Calculated properties

- rosiaite-type strontium metaantimonate: r2SCAN effective hole mass mh* along the direction of largest mass 8.21 mₑ, splitting between the top two valence bands at the VBM 0.42 eV, closest approach in energy of the next band to the lowest conduction band in the vicinity of the CBM 2.89 eV, closest approach in energy of the top valence band to the next lower band around the VBM 0.09 eV, energy of the lowest opposite-spin conduction state above the conduction band minimum 0.00 eV, energy separation between the VBM and the opposite-spin valence band edge 0.00 eV
- Hg2SiSe4 (I-4): r2SCAN+rVV10 effective hole mass mh* along the direction of largest mass 5.31 mₑ, splitting between the top two valence bands at the VBM 0.65 eV, closest approach in energy of the next band to the lowest conduction band in the vicinity of the CBM 1.05 eV, closest approach in energy of the top valence band to the next lower band around the VBM 0.00 eV, energy of the lowest opposite-spin conduction state above the conduction band minimum 0.00 eV, energy separation between the VBM and the opposite-spin valence band edge 0.00 eV
- strontium zinc oxide (SrZnO2) (Pnma): r2SCAN effective hole mass mh* along the direction of largest mass 44.07 mₑ, splitting between the top two valence bands at the VBM 0.01 eV, closest approach in energy of the next band to the lowest conduction band in the vicinity of the CBM 1.27 eV, closest approach in energy of the top valence band to the next lower band around the VBM 0.00 eV
- zinc-blende ZnSe (F-43m): r2SCAN effective hole mass mh* along the direction of largest mass 0.669 mₑ, splitting between the top two valence bands at the VBM 0.00 eV [experiment: hole mass 0.6 m_e (zincblende, 300 K)]
- Cu2CdSiS4 (Pmn21): r2SCAN effective hole mass mh* along the direction of largest mass 2.72 mₑ, splitting between the top two valence bands at the VBM 0.15 eV, smallest vertical energy difference between the electron band and the next band near the CB edge 0.63 eV, closest approach in energy of the top valence band to the next lower band around the VBM 0.08 eV
- sulvanite-type copper tantalum sulfide: r2SCAN effective hole mass mh* along the direction of largest mass 1.022 mₑ, splitting between the top two valence bands at the VBM 0.00 eV
- CaGe3Te4 (Pm-3m): r2SCAN+rVV10 effective hole mass mh* along the direction of largest mass 0.07 mₑ, splitting between the top two valence bands at the VBM 0.00 eV, closest approach in energy of the next band to the lowest conduction band in the vicinity of the CBM 0.00 eV, closest approach in energy of the top valence band to the next lower band around the VBM 0.00 eV, mean effective mass m* of the heavier charge carrier 0.18 mₑ
- AgZn2GaTe4 (P-42m): r2SCAN+rVV10 effective hole mass mh* along the direction of largest mass 0.51 mₑ, splitting between the top two valence bands at the VBM 0.11 eV, closest approach in energy of the next band to the lowest conduction band in the vicinity of the CBM 1.18 eV, closest approach in energy of the top valence band to the next lower band around the VBM 0.03 eV, energy of the lowest opposite-spin conduction state above the conduction band minimum 0.00 eV, energy separation between the VBM and the opposite-spin valence band edge 0.00 eV
- BaCa6O7 (Immm): a calculation of effective masses (r2SCAN on HSE06's structure, without spin-orbit coupling) (remark: or more) effective hole mass mh* along the direction of largest mass 50 mₑ
- TlInBr2 (Pmma): r2SCAN effective hole mass mh* along the direction of largest mass 1.80 mₑ, splitting between the top two valence bands at the VBM 0.72 eV, closest approach in energy of the next band to the lowest conduction band in the vicinity of the CBM 0.68 eV, closest approach in energy of the top valence band to the next lower band around the VBM 0.63 eV, energy of the lowest opposite-spin conduction state above the conduction band minimum 0.00 eV, energy separation between the VBM and the opposite-spin valence band edge 0.00 eV
- AgAuCl4 (C2/c): r2SCAN effective hole mass mh* along the direction of largest mass 3.81 mₑ, splitting between the top two valence bands at the VBM 0.22 eV, closest approach in energy of the next band to the lowest conduction band in the vicinity of the CBM 0.25 eV, closest approach in energy of the top valence band to the next lower band around the VBM 0.12 eV, maximum electron or hole effective mass over all directions (r2SCAN) 4.25 mₑ, max(m_DOS,e, m_DOS,h) from r2SCAN 1.82 mₑ
- Ba2H3Br (P-3m1): r2SCAN+rVV10 effective hole mass mh* along the direction of largest mass 28.11 mₑ, splitting between the top two valence bands at the VBM 2.50 eV, closest approach in energy of the next band to the lowest conduction band in the vicinity of the CBM 0.93 eV, closest approach in energy of the top valence band to the next lower band around the VBM 2.26 eV, mean effective mass m* of the heavier charge carrier 0.53 mₑ, ratio of the larger to the smaller of the average electron and hole effective masses 1.10
- Cs2AgSbI6 (Fm-3m): r2SCAN+rVV10 effective hole mass mh* along the direction of largest mass 0.32 mₑ, splitting between the top two valence bands at the VBM 0.90 eV, closest approach in energy of the next band to the lowest conduction band in the vicinity of the CBM 2.36 eV, closest approach in energy of the top valence band to the next lower band around the VBM 0.80 eV, maximum electron or hole effective mass over all directions 0.32 mₑ, heavier of the conduction- and valence-band DOS masses 0.91 mₑ
- Rb2BiInBr6 (I4/m): r2SCAN+rVV10 effective hole mass mh* along the direction of largest mass 0.23 mₑ, splitting between the top two valence bands at the VBM 2.67 eV, closest approach in energy of the next band to the lowest conduction band in the vicinity of the CBM 0.30 eV, closest approach in energy of the top valence band to the next lower band around the VBM 2.53 eV, mean effective mass m* of the heavier charge carrier 0.22 mₑ
- chalcopyrite zinc tin arsenide: r2SCAN+rVV10 effective hole mass mh* along the direction of largest mass 0.37 mₑ, hole density-of-states effective mass 1.16 mₑ, splitting between the top two valence bands at the VBM 0.00 eV, closest approach in energy of the top valence band to the next lower band around the VBM 0.00 eV [experiment: hole mass 0.5 m_e (effective mass from transport measurements)]
- P-gold(I) bromide: r2SCAN effective hole mass mh* along the direction of largest mass 17.84 mₑ, splitting between the top two valence bands at the VBM 0.00 eV, closest approach in energy of the next band to the lowest conduction band in the vicinity of the CBM 0.89 eV, closest approach in energy of the top valence band to the next lower band around the VBM 0.00 eV, average in-plane electron effective mass (r2SCAN) 0.69 mₑ
- GeCl2 (C2/c): r2SCAN effective hole mass mh* along the direction of largest mass 2.24 mₑ, splitting between the top two valence bands at the VBM 0.54 eV, closest approach in energy of the next band to the lowest conduction band in the vicinity of the CBM 0.00 eV, closest approach in energy of the top valence band to the next lower band around the VBM 0.46 eV, average effective mass of the heavier carrier (r2SCAN) 0.61 mₑ, r2SCAN ratio of the larger to the smaller of the average electron and hole effective masses 1.10
- NaLiCdO2 (I212121): r2SCAN effective hole mass mh* along the direction of largest mass 6.47 mₑ, splitting between the top two valence bands at the VBM 0.05 eV, closest approach in energy of the next band to the lowest conduction band in the vicinity of the CBM 4.42 eV, closest approach in energy of the top valence band to the next lower band around the VBM 0.01 eV, energy of the lowest opposite-spin conduction state above the conduction band minimum 0.00 eV, energy separation between the VBM and the opposite-spin valence band edge 0.00 eV
- Ba3(BO3)P (P63/mmc): r2SCAN effective hole mass mh* along the direction of largest mass 4.72 mₑ, splitting between the top two valence bands at the VBM 0.63 eV, smallest vertical energy difference between the electron band and the next band near the CB edge 0.00 eV, closest approach in energy of the top valence band to the next lower band around the VBM 0.32 eV, energy of the lowest opposite-spin conduction state above the conduction band minimum 0.00 eV, energy separation between the VBM and the opposite-spin valence band edge 0.00 eV
- Na2SrSbH (P4/mbm): r2SCAN+rVV10 effective hole mass mh* along the direction of largest mass 2.28 mₑ, splitting between the top two valence bands at the VBM 0.00 eV, closest approach in energy of the next band to the lowest conduction band in the vicinity of the CBM 0.00 eV, closest approach in energy of the top valence band to the next lower band around the VBM 0.00 eV, energy of the lowest opposite-spin conduction state above the conduction band minimum 0.00 eV, energy separation between the VBM and the opposite-spin valence band edge 0.00 eV
- lithium niobate-type zinc metagermanate: r2SCAN effective hole mass mh* along the direction of largest mass 4.52 mₑ, splitting between the top two valence bands at the VBM 0.00 eV, closest approach in energy of the next band to the lowest conduction band in the vicinity of the CBM 3.68 eV, closest approach in energy of the top valence band to the next lower band around the VBM 0.00 eV
- CaZn2AsP (Pnma): r2SCAN effective hole mass mh* along the direction of largest mass 2.95 mₑ, splitting between the top two valence bands at the VBM 0.16 eV, closest approach in energy of the next band to the lowest conduction band in the vicinity of the CBM 0.00 eV, closest approach in energy of the top valence band to the next lower band around the VBM 0.06 eV, mean effective mass m* of the heavier charge carrier 0.40 mₑ
- LaPSe (P21/m): r2SCAN effective hole mass mh* along the direction of largest mass 5.09 mₑ, splitting between the top two valence bands at the VBM 0.85 eV, closest approach in energy of the next band to the lowest conduction band in the vicinity of the CBM 0.58 eV, closest approach in energy of the top valence band to the next lower band around the VBM 0.50 eV, mean effective mass m* of the heavier charge carrier 2.84 mₑ
- lead bromide iodide (PbIBr) (Pnma): r2SCAN+rVV10 effective hole mass mh* along the direction of largest mass 2.03 mₑ, splitting between the top two valence bands at the VBM 0.00 eV, closest approach in energy of the next band to the lowest conduction band in the vicinity of the CBM 0.00 eV, closest approach in energy of the top valence band to the next lower band around the VBM 0.00 eV, mean effective mass m* of the heavier charge carrier 1.57 mₑ, ratio of the larger to the smaller of the average electron and hole effective masses 2.31